Computed values

[r2SCAN+D3(BJ)-ATM+SOC] MoTa2S5Se (Cm, #8), +4.5% shear, axes [100] and [010]: electronic density of states near the Fermi level (within about 0.2 eV) = 0.582 states/eV per atom
[Stillinger-Weber (force field)] Zn7Se5Te2 (R3m, #160) (remark: without LO-TO splitting): highest optical phonon frequency at Γ = 326 cm^-1
[evGW@r2SCAN] PbBi2S4 (R-3m), -3% biaxial strain in the (0001) plane: calculated energy band gap = 1.4 eV
[r2SCAN meta-GGA] WNbB2 (Amm2, #38): cell length a = 3.124 Å, b lattice parameter = 3.233 Å, c = 8.581 Å, ρ_calc = 11.43 g cm⁻³, mean nearest-neighbour (NN) spacing = 2.117 Å